DFT results

Calculations on the band of the Si-O stretch of O bonded to Hf and Si (mixed with the umbrella of SiH3 bonded to O; antisymmetric Hf-O stretch of O bonded to Hf and Si; the lower in wavenumber of 2 such; one mode per cell) at the reacting site after the step Hf-O-H* + SiH3(NiPr2) → Hf-O-SiH3* + HNiPr2 (earlier: HfCl4 binds at O-H and loses Cl as HCl, then H2O replaces the grafted group's Cl with OH, releasing HCl (three times)) on α-cristobalite SiO2(101) with 4.9 single silanols per nm² (1.6 nm² cell) with r2SCAN+rVV10 (remark: the product may have lower forms) yield an average bond length for the stretching mode of 1.621 Å, an interatomic force constant along the bond axis, from the Cartesian Hessian of 25.9 eV/Å² and a contrib. of named motion to band of 39 %.